Calculated properties

Calculations on the monoclinic TlBi3Te2I6 (011) surface (#5) with r²SCAN+rVV10 (remark: perhaps lowered by a distortion) yield a surface energy of 0.3 J/m².
Calculations on H2Xe (I4/mmm) with HSE yield a calculated band gap of 8.4 eV.
Calculations on trigonal Na13Sc2As3 (#164) with r²SCAN yield a density of 1.66 g/cm³, an energy above competing phases of 125 meV/atom, a cohesive energy of 2.06 eV/atom and a states at Fermi level of 0.42 per eV per atom.
Calculations on rock-salt BaTe (Fm-3m) with r²SCAN yield an energy of formation of -2.1 eV per atom. In experiments on it, the formation enthalpy is -269.6 kJ/mol, or -1.397 eV/atom.
With HSE06 with spin-orbit coupling where it matters, averaged at 300 K, over all directions, we obtain for WAs2Te2 (P3m1) a mean hole mass in HSE06 of 0.48 mₑ.
Calculations on Mg5SiSb2 (R-3m) (temperature: 300, bands: hse06, carriers: electrons, doping: 19) with strained cells' levels (r²SCAN, without spin-orbit coupling) yield an electrons' deformation potential of 2.5 eV.
Calculations on rhombohedral Pb4HfSn3O12 (#146) with Meep, on r²SCAN+rVV10 with the gap of HSE06 yield a wire-grid extinction ratio at 193 nm of 47.3 dB and a wire-grid transmittance at 193 nm of 28 %.
Calculations on Pb2ZrTiO6 (I4mm) with HSE yield a calculated band gap of 3.4 eV.
Calculations on MgCdTe2 (I-42d) with HSE yield a calculated band gap of 2.5 eV.
Calculations on rhombohedral Mg2TaVO6 (#146) (temperature: 300, grain: 50) with Boltzmann equation in the hybrid HSE06 yield a mean width of the phonons, as a share of their frequency, at 300 K by the Boltzmann equation in HSE06 of 3.20 % and a share of the lattice thermal conductivity that is tunnelling between modes at 300 K by the Boltzmann equation in HSE06 of 13.36 %.
Calculations on the monoclinic KNaSb2Se4 (12-1) surface (#13) with r²SCAN+rVV10 yield a surface energy of 0.3 J/m².
Calculations on tetragonal HgCdAs2P2 (#76) (temperature: 600, bands: hse06, carriers: electrons, doping: 19) with r²SCAN's bands fitted to HSE06's (with spin-orbit coupling) yield a band gap of the bands used, in HSE06 with spin-orbit coupling of 1.27 eV.